* In$_2$RhS$_4$ in Imma, neutral indium vacancy (V$_{\mathrm{In}}$) (4-fold site), 28-site supercell, all Δμ = 0 relative to the elemental phases: HSE06 (remark: doubtful: it includes the strain energy of another functional's geometry) defect formation energy 0.15 eV
* Zn$_2$Ca in P6$_3$/mmc, neutral zinc vacancy (V$_{\mathrm{Zn}}$) (12-fold site), 36-atom simulation cell, Zn-rich chemical potentials: vdW-DF2 (remark: doubtful: it includes the strain energy of another functional's geometry) defect formation energy 1.29 eV